{"compound": "Lu-doped tetragonal (P42/nmc) HfO₂ with Lu on 6.25% of cation sites and compensating vacancies on 1.56% of O sites", "system": "in-plane lattice fixed to the polar phase's (001) plane at -2% biaxial strain, most stable orientation of this phase, one Hf₃₀Lu₂O₆₃ special quasirandom structure", "method": "DFT (LDA)", "remark": "not checked against measurements", "calculated band gap (counting any defect levels) [eV]": 4.05}